Simulation summary

gaseous Ru(allyl)Cl(CO), name: (allyl)(carbonyl)chlororuthenium / G0W0@ωB97X-D3(BJ)//ωB97X-D3(BJ) (remark: not checked against measurements) / electron binding energy of occupied level 1, numbered downward from the highest with degenerate levels taken together 8.6 eV / electron binding energy of occupied level 2, numbered downward from the highest with degenerate levels taken together 9.3 eV / electron binding energy of occupied level 3, numbered downward from the highest with degenerate levels taken together 9.5 eV / electron binding energy of occupied level 4, numbered downward from the highest with degenerate levels taken together 10.3 eV / electron binding energy of occupied level 5, numbered downward from the highest with degenerate levels taken together 11.2 eV / electron binding energy of occupied level 6, numbered downward from the highest with degenerate levels taken together 11.4 eV
reaction of the HF2⁻ anion with SiF3–OSiH3 (model compound for SiO2) that cleaves the Si–O linkage in water, microsolvated by 4 extra waters, 1 mol/L etchant, associative route / r2SCAN-D4/SMD//B3LYP-D4 (remark: this method missed its lab check) / Gibbs free energy of the product complex relative to the separated reactants at 25 °C -47.3 kJ mol⁻¹
C (Fd-3m), substitutional Pd (PdC), total magnetization (μB): 2 for q = 0, 3 for q = -1 / DFT-r2SCAN (remark: the spin is unsure; such barriers missed their lab check, and real ones can be far lower) / Marcus barrier for electron capture in charge state 0 1.86 eV
Zn3MgSe4 (P-43m), P substitutional on Se (PSe), ordered alloy, under the most favorable growth conditions for the defect, Δμ_P = -0.4 eV and Δμ_Se = -1.5 eV relative to the elemental phases / r2SCAN with HSE06 band edges + a polaron self-interaction correction (remark: not checked against measurements) / defect formation energy of the 0 charge state for EF at the valence band edge 1.18 eV
TiN(100) with O on N sites, 2.8 per nm², starting from the bare surface, recoil ejection of TiO2 from the surface, TiO2 incl. shared ligands, outward surface-normal kick, 3 Ti-N, 8 O-Ti surface bonds, Ti 0.22 Å below the top atom, 0.71 nm² cell, 0 K / DFT-r2SCAN (remark: not checked against measurements) / unrelaxed removal energy of neutral TiO2 (all atoms fixed) 16.36 eV
Zn2SnO4 (P4122) doped with 3.1×10^21 cm^-3 In on Zn sites (12.5% substitution), neutral dopant in a periodic supercell, site coordinated by 4 O, undoped r2SCAN lattice parameters, site symmetry 2, without SOC / DFT-r2SCAN (remark: not checked against measurements; another form is close in energy, and other methods may prefer it) / band velocity at the Fermi surface normalized to the undoped band's (corrected for the dopant array's band folding) 1.01 / Bloch spectral weight of the unfolded band at the Fermi level EF 90 % / In-derived fraction of the band at the Fermi level EF 17 % / projected weight of the undoped band on the atom to be replaced, at the Fermi surface 3.3 %
amorphous In-Ga-Zn oxide (In:Ga:Zn = 3:1:1), In atom (bonded to 6 O at 2.07 to 2.32 Å), defect-free, quenched sample 7 / LAK on r2SCAN geometries (remark: such values missed their lab check, which had only other elements; a learned potential made the glass) / ¹¹⁵In quadrupolar coupling constant C_Q -194 MHz
amorphous In-Ga-Zn-O (In:Ga:Zn = 1:3:2), Zn atom (bonded to 4 O; 2.58 Å from the defect) at interstitial H (charge -1; as a hydroxyl; nearest metals Zn at 2.6 Å, Zn at 2.7 Å, Ga at 2.7 Å, In at 2.8 Å and Ga at 2.9 Å) / DFT-r2SCAN (remark: not checked against measurements; a learned potential made the glass; metals trap two of the electrons, and in HSE06 such forms are almost never as stable as charge +1; without the cell's charged background, about 0.2 eV higher per unit of positive charge; with the core hole its sign may differ) / initial-state chemical shift of the Zn 1s binding energy from its mean in the defect-free film 0.07 eV / defect-induced initial-state shift in the Zn 1s binding energy of the same atom -0.10 eV
clean MgO(100) surface, one impact of a neutral 5 eV H atom, incident along the normal, aimed at a point 0.1 Å from the highest Mg atom, on a line that passes 0.10 Å from Mg at the top and 0.09 Å from O 2.1 Å below the top, slab at 0 K, depths below the host's highest atom, negative above it / r2SCAN molecular dynamics (remark: one trajectory, not a mean) / net potential-energy increase ΔEp after 0.3 fs -0.04 eV / net potential-energy increase ΔEp after 2.3 fs -0.09 eV / net potential-energy increase ΔEp after 4.3 fs -0.13 eV / net potential-energy increase ΔEp after 6.4 fs 0.87 eV / net potential-energy increase ΔEp after 8.7 fs 4.78 eV / net potential-energy increase ΔEp after 10.3 fs 1.67 eV
initially clean Ir(100) after adsorption of 6.8 O atoms per nm², reaction 1/2 O2(g) → O(surface), 1.18 nm^2 surface supercell / rev-vdW-DF2//r2SCAN+rVV10 (remark: r2SCAN+rVV10 missed its lab check) / mean differential reaction energy over the range from zero to this coverage -2.12 eV / interval-averaged reaction energy (coverage from 3.4/nm² to the current coverage) -2.13 eV
α-quartz GeO2, complex of a vacant O site and an Al substitutional on Ge (VO–AlGe), charge 0, spin 1/2, about C1 symmetry, nucleus: O with 2 Ge at 1.74 to 1.76 Å, 1.76 Å from the atom with the most spin / DFT-HSE06 / isotropic hyperfine parameter a for ¹⁷O -79.7 MHz / ¹⁷O anisotropic HFCC A_aniso (A∥ = A_iso + 2A_aniso) -12.2 MHz / quadrupolar coupling constant χ of oxygen-17 -7.79 MHz / quadrupolar asymmetry parameter ηQ 0.43 / Voronoi spin population of the atom 0.075 electrons / s-projected spin magnetization within the atom's PAW sphere 0.009 electrons
layered hexagonal (held flat) AlN with Ca on 16.7% of the cation sites and Hf on 16.7% of the cation sites, clamped to the wurtzite phase's (0001) plane at +2% biaxial strain, one quasi-random Al32Ca8Hf8N48 cell / r2SCAN+rVV10 / cell volume divided by the number of cation sites 22.24 Å3 / c/a 1.349 / average in-plane stress (positive = tensile, negative = compressive) -13.1 GPa
amorphous In-Ga-Zn-O (In:Ga:Zn = 1:1:4), Zn atom (neighbours O at 1.91, 2.04 and 2.16 Å; H at 1.65 Å; nearest metal Zn at 2.76 Å; 1.65 Å from the defect) at an O vacancy with one H 2.1 Å away (charge -1; as H on metal; the missing O was bonded to 1 Ga and 2 Zn; the metals nearest to the vacant site are Ga at 1.5 Å, Zn at 1.6 Å, Zn at 1.9 Å, Ga at 3.3 Å and Zn at 3.4 Å) / r2SCAN ΔSCF (remark: not checked against measurements; a learned potential made the glass; it may ionize in a larger cell; metals trap two of the electrons, and in HSE06 such forms are almost never as stable as charge +1; without the cell's charged background, about 0.2 eV higher per unit of positive charge) / Zn 2p XPS binding energy shift vs. the mean over Zn atoms in the defect-free film 0.06 eV
w-AlN, Pt substitutional on Al (PtAl), charge +1, spin 1, about C3v symmetry, nucleus: Pt with 4 N at 2.03 to 2.05 Å, part of the defect and with the most spin / PBEsol on HSE06 geometries (remark: transition-metal guests' couplings missed their lab check; much of the isotropic part may be the PAW potential's error; the orbital term is left out, and may be large) / isotropic ¹⁹⁵Pt hyperfine coupling constant A_iso -535 MHz
Si–N scission by 2 HF(aq) in the Si(CH3)2(NH2)-NHSiH3 cluster representing SiCN, microsolvated by 3 additional H2O, c(preassociated etchant) = 1 mol/L, associative path / ωB97M-V/SMD//B3LYP-D4 (remark: this method missed its lab check) / Eel(product complex) − Eel(separated reactants) -153.4 kJ mol⁻¹
beta-Si3N4 (P63/m), Ir on Si's site, charge -2, spin 1/2, about C1 symmetry, nucleus: Si with 4 N at 1.66 to 1.78 Å, 2.78 Å from the atom with the most spin / DFT-HSE06 (remark: the ground state is unsure; the isotropic part lacks core polarization) / ²⁹Si isotropic hf coupling (Axx + Ayy + Azz)/3 8.88 MHz / ²⁹Si anisotropic HFCC A_aniso (A∥ = A_iso + 2A_aniso) -1.73 MHz
gaseous ZrH(vinyl)3, name: hydridotrivinylzirconium / B2GP-PLYP-D3(BJ)//ωB97X-D3(BJ) (remark: not checked against measurements) / vertical ionization energy 8.99 eV / adiabatic ionisation energy to the rearranged cation 5.86 eV / electron affinity (adiabatic, anion rearranged) 0.38 eV / vertical photodetachment energy of the anion in its rearranged form 0.72 eV
*MoO2Br2 → *MoOBr2 + *O on NH*-precovered Mo(110), 10.7 NH* nm⁻², cell cross-section 1.12 nm^2 / optB88-vdW//rev-vdW-DF2 (remark: the same calculation in rev-vdW-DF2 missed its lab check on clean surfaces' barriers; the layer rearranges into a higher form than its reference, and a lower one may exist; the barrier may be far too high, as the path may not begin at the reactant's lowest pose) / activation energy from the adsorbed reactant 1.22 eV
Ni6 supported on trimethylsilylated α-cristobalite SiO2(101) with OSiMe3 and OH surface densities of 2.4 and 2.4 nm⁻², respectively, lowest-lying isomer found, unreacted with the support / HSE06+D3(BJ)//r2SCAN+rVV10 (remark: the same calculation in r2SCAN+rVV10 missed its lab check; may include a change of the surface itself; an atom lies within the surface; includes the cost of raising sunken adatoms to the surface; rests on an intact structure that is metastable against reacting with the surface; the program warned about an electronic state) / binding energy per atom relative to isolated adatoms (positive = bound) 1.06 eV
gas-phase dissociative ionization e⁻ + Pt(CO)3(PMe3) → Pt(CO)3⁺ + PMe3 + 2 e⁻ / PBE0-D3(BJ)//ωB97X-D3(BJ) (remark: not checked against measurements) / thermochemical threshold at 0 K 9.91 eV
short-circuited RuO2(100)/Hf0.5Zr0.5O2(001)/RuO2(100) capacitor with a polar Pca2_1 film and O-terminated electrodes, 8 cation planes thick, ordered alloy, rutile RuO2 strained to fit the film, abrupt single-domain model, polarization counted from cubic fluorite, with 1 O added for each outermost cation at its top interface, polarized away from the top interface / RPBE on r2SCAN+rVV10 geometries (remark: not checked against measurements; sensitive to spin) / out-of-plane electric field E_film (negative if opposed to the polarization P) -9.4 MV/cm
Bi3SbTe6 (R-3m), F substitutional on Te (FTe), ordered alloy, Wyckoff position 3a, coordinated by 6 Bi at an average distance of 3.26 Å / r2SCAN+rVV10 / fluorine Bader net charge at a total defect charge of +1 -0.81 e / fluorine Bader net charge at a total defect charge of -1 -0.82 e
a-InGaZnO4 terminated by OH at an areal density of 6.9 nm⁻², band of the antisymmetric Zn-O stretch of O bonded to Hf and two Zn (one mode per cell) at the reacting site before the step O-H* + O-HfCl3* → (O)2HfCl2* + HCl (earlier: HfCl4 binds at O-H and loses Cl as HCl), supercell cross-section 1.2 nm² / DFT-PBEsol (remark: not checked against measurements; one small patch, and a learned potential made the glass; less sure, as it couples to atoms that were held; rough, from few k-points) / per-cell infrared absorption intensity summed over x and y in the surface plane 110 km/mol
scandium and tungsten co-doped Hf0.5Zr0.5O2, monoclinic P21/c polymorph, 12.5% and 6.25% of cation sites respectively, σ = 0, single SQS configuration, Hf13Zr13Sc4W2O64 / DFT (LDA) / ⟨ε^S⟩, static relative permittivity 19.4 / minimum principal value of the static relative permittivity tensor at fixed strain 15.7 / intermediate principal clamped static permittivity ε^S 20.2 / highest principal static k value at fixed strain 22.3